DFT results

We ran DFT (r2SCAN) on monoclinic SnTa4Nb4O21 (No. 13) and found that its magnetic moment per atom is 0.00 Bohr magnetons per atom.
We ran DFT (r2SCAN) on hexagonal AlHf3N2 (No. 194) and found that its magnetic moment per atom is 0.00 Bohr magnetons per atom.